Simulation summary

Ga2InZnBa (Imm2); r2SCAN-L; density of electronic states g(E) within roughly 0.2 eV on either side of the Fermi level 0.369 states/eV per atom
Sc3LuN4 (P-43m); PET-MAD-S 1.6+D3(BJ) (machine-learned potential); E_f -1.89 eV/atom
Ru2Si3 (I4/mmm); PBEsol+DMFT; largest long-lived d-shell local moment in the paramagnetic state 0.243 Bohr magnetons; maximum equal-time d-shell moment 1.438 Bohr magnetons; quasiparticle mass enhancement 1.331
Ag2SI4 (I4/m); MACE-MPA-0 (machine-learned potential) (remark: doubtful: it relaxed to a cell whose proportions differ from the given one's by over 8%); G_Hill 4.70 GPa; Young's modulus (Voigt–Reuss–Hill average) 11.39 GPa; C11 11.95 GPa; C12 -0.62 GPa; C13 6.31 GPa; C33 19.66 GPa
Cd2ZnBeSeTe3 (Amm2); MS-B86bl; atomic volume 28.8 Å³/atom
BiMgCaSrSb (Cmc21); r²SCAN; me* 0.30 m_e
GaNbBr6 (R-3); TM; hole eff. mass (directional harmonic avg.) 0.948 m_e
PtTa5 (Cmmm); r²SCAN (remark: without LO-TO splitting); highest-frequency Γ mode without LO–TO splitting 188 cm^-1